First-principles data

crystal, symmetry, system, method, remark, formation enthalpy [eV atom⁻¹], experimental value
LaAlO3, C2/m, -, SevenNet-l3i5 (machine-learned potential), -, -3.18, "LaAlO3 (perovskite, R-3c): formation enthalpy -1801.6 kJ/mol (298 K)"
Y3InGa3AlN8, Pm, -, PET-MAD-S 1.6+D3(BJ) (machine-learned potential), -, -1.03, -
hexagonal InAl3, P63/mmc, -, RPBE, doubtful: it includes the strain energy of another functional's geometry, 0.19, -
orthorhombic cesium strontium bromide, Pnma, -, SevenNet-l3i5 (machine-learned potential), -, -2.12, -
orthorhombic NbMoS4, Pmn21, -, PET-MAD-S 1.6 (machine-learned potential), -, -0.88, -
monoclinic CoIrCl6, C2, "2D slab, thickness 1 layer", DFT-LDA, doubtful: it includes the strain energy of another functional's geometry, -0.78, -
tetragonal Cs2SnBr2I4, I4/mmm, -, PET-OMat-S (machine-learned potential), -, -1.17, -
tetragonal AuTlSe2, I-4m2, -, PET-OMAD-S (machine-learned potential), -, 0.02, -
trigonal Ga3Al2InN6, P31m, -, r2SCAN+rVV10, -, -0.93, -
InTe, P63/mmc, -, DFT-LDA, doubtful: it includes the strain energy of another functional's geometry, -0.26, InTe (I4/mcm): formation enthalpy -17.2 kcal/mol (298 K)
gallium(II) telluride, -, 2D slab, TPSS, doubtful: it includes the strain energy of another functional's geometry, -0.36, -
hexagonal zinc difluoride, P6222, -, GGA-PBEsol, -, -2.15, "ZnF2 (P42/mnm): formation enthalpy -764.4 kJ/mol (298 K, fluorine bomb calorimetry)"